{"formula": "Al substituting for Ga, with H added, near the a-SiO2/a-InGaZnO4 interface", "case": "d_int = 6.4 Å (in a-InGaZnO4, from interface #1)", "xc": "DFT-r2SCAN", "remark": "one site in one model; not checked against measurements", "binding energy (positive if bound) relative to interstitial H 6.0 Å into the amorphous InGaZnO4 (Fermi level at the VBM of amorphous InGaZnO4) [eV]": 0.03, "binding energy (positive if bound) relative to interstitial H 6.0 Å into the amorphous InGaZnO4 (Fermi level at mid-gap of amorphous InGaZnO4) [eV]": 0.03, "binding energy (positive if bound) relative to interstitial H 6.0 Å into the amorphous InGaZnO4 (Fermi level at the CBM of amorphous InGaZnO4) [eV]": 0.03}
{"formula": "single As-for-Ni substitution 2.1 Å under the mixed Al–Ni termination of NiAl(110)", "xc": "r2SCAN+rVV10 on rescaled rev-vdW-DF2 geometries", "remark": "the same calculation in rev-vdW-DF2 missed its lab check on pure metals; metastable, as a structure with a displaced host atom lies lower", "substitution energy (As taken from gaseous AsH3 minus 3/2 H2, Ni returned to ferromagnetic solid Ni) [eV]": 1.54, "segregation energy (from the like site 4.2 Å deep, negative if this site is favored) [eV]": -0.71}
{"formula": "(11-20) slab in vacuum with 8 cation layers cleaved from bulk wurtzite AlN (space group P6_3mc)", "case": "pristine surface", "xc": "r2SCAN+rVV10", "remark": "not checked against measurements; the k-mesh can miss a band edge", "ionisation energy (mean of both faces) [eV]": 6.08, "electron affinity (mean of both faces) [eV]": 2.44, "calculated band gap (counting any surface states) [eV]": 3.66}
{"formula": "cubic Laves phase TaBe2", "case": "after r2SCAN structural relaxation", "xc": "r2SCAN + Boltzmann transport with a constant mean free path", "remark": "this method missed its lab check; the mean Hall coefficient's sign depends on the scattering that is assumed; the bands' parts of the mean Hall coefficient nearly cancel, so unequal scattering could change even its sign", "ordinary weak-field Hall coefficient at 295 K (negative if electron-like) [×10⁻¹⁰ m³/C]": -0.386}
{"formula": "amorphous InGaZnO_x (In/Ga/Zn molar ratio 1/1/4)", "case": "Ga atom (bonded to 4 O; 3.53 Å from the defect) at interstitial H (charge +1; as a hydroxyl; nearest metals Ga at 2.4 Å, Zn at 2.6 Å, In at 2.6 Å, Ga at 3.1 Å and Ga at 3.5 Å)", "xc": "DFT-r2SCAN", "remark": "such values missed their lab check; a learned potential made the glass", "quadrupole coupling C_Q of ⁷¹Ga [MHz]": -15.7, "field-gradient asymmetry η": 0.56}
{"formula": "diamond cubic silicon", "sg": "Fd-3m, cubic", "case": "nearest-neighbor In_Si–O_i pair, charge 0, Cs symmetry, local vibrational mode: the 2nd highest of 2, mostly of atoms other than the defect's O", "xc": "PBEsol at r2SCAN's lattice", "harmonic wavenumber (64-site cell, one k-point) [cm-1]": 603}
{"formula": "hexagonal lanthanum oxide", "sg": "P-3m1, trigonal", "case": "V_La, charge -2, spin 1/2, about Cs symmetry, nucleus: La with 8 O at 2.34 to 2.88 Å, 2.75 Å from the atom with the most spin", "xc": "r2SCAN on HSE06 geometries", "remark": "this charge is never the stable one; the state is in doubt", "net spin on the atom (in its Voronoi cell) [electrons]": -0.007}
{"formula": "neutral Ni atom interacting with a neutral Os atom in vacuum", "case": "spin treatment: unrestricted, state: lowest found", "xc": "scalar-relativistic PBE0", "remark": "unlike r2SCAN's", "net number of unpaired spins (0.5 Å apart)": 0.00, "net number of unpaired spins (1.5 Å apart)": 2}
{"formula": "amorphous In-Zn mixed oxide with a molar In-to-Zn ratio of 1:3", "case": "O atom (bonded to 2 In and 2 Zn at 1.99 to 2.20 Å), quenched sample no. 1, free of defects", "xc": "r2SCAN with semicore states", "remark": "such values missed their lab check; a learned potential made the glass", "quadrupole coupling C_Q of ¹⁷O [MHz]": 2.20}
{"formula": "a-SiO2 (4.1 OH/nm²)", "case": "(2,4-dimethylpentadienyl)(ethylcyclopentadienyl)ruthenium adsorbed on a full inhibitor layer of acetic acid (bound by AcOH + OH* → C2H3O2* + H2O; 3.4 per nm²), less one molecule per cell,, A = 1.45 nm² per cell", "xc": "r2SCAN+rVV10", "remark": "one patch of a glass that a learned potential made; the slab has a lower form", "shortest distance from the molecule's Ru to an inhibitor's H [Å]": 2.94, "height of the precursor's Ru above the undisturbed layer's top heavy atom [Å]": 0.3, "net Bader charge of the adsorbed molecule [e]": 0.03}
{"formula": "lead (Pb)", "sg": "Fm-3m, cubic", "xc": "DFT-PBEsol", "remark": "not checked against measurements; the lattice has imaginary phonons at 295 K in one or more functionals", "product ρλ of resistivity and mean free path (constant mean free path) [×10⁻¹⁶ Ω m²]": 7.95}
{"formula": "elementary step RuO(CH3)F3* + H* → RuOF3* + CH4* on Ru(0001)", "xc": "RPBE//rev-vdW-DF2", "remark": "this method puts whole depositions too far uphill", "reaction energy (each species adsorbed separately) [eV]": -0.59}